Calculated properties

Task: estimate the PET-MAD, anharmonic (SCPH), static frequency at 300 K, on a structure that the potential relaxed and DFT didn't result for cubic ScAl (Pm-3m) (temperature: 300).
Answer: static frequency of the lowest optical mode at Γ at 300 K by SCPH in a learned potential 291 cm⁻¹

Task: estimate the r2SCAN meta-GGA result for monoclinic Ca2Sc2O5 (C2/m).
Answer: volume 13.3 Å³/atom

Q: What does r2SCAN meta-GGA give for orthorhombic SrZrSi (Cmcm)?
A: The net moment is 0.00 μB/atom.

Q: What does r2SCAN meta-GGA give for orthorhombic Sr5As2S2 (Cmcm)?
A: The volume is 31.6 Å³/atom.

Task: estimate the r2SCAN+rVV10 result for orthorhombic In2GeSe2 (Pnma).
Answer: energy of formation -0.48 eV/atom

Task: estimate the r2SCAN meta-GGA result for tetragonal TmFePd6 (P4/mmm) (remark: 4f moments left out).
Answer: net moment 0.54 μB/atom

Task: estimate the r2SCAN meta-GGA result for Sr2N2S (P42/mmc).
Answer: volume 20.4 Å³/atom

Q: What does G0W0 from r2SCAN give for triclinic Li2Hg2O2(O2) (P-1)?
A: The least direct gap by G0W0 from r2SCAN is 2.31 eV and the excess of the least direct gap over the band gap by G0W0 from r2SCAN is 0.03 eV.